Computed values

defect chalcopyrite Ga2S4Zn, +2% (001) biaxial strain by HSE06@PBE => calculated energy band gap 3.31 eV
trigonal Al2InN3 (space group P-3m1), -2% (0001) biaxial strain by mBJ => calculated energy band gap 3.46 eV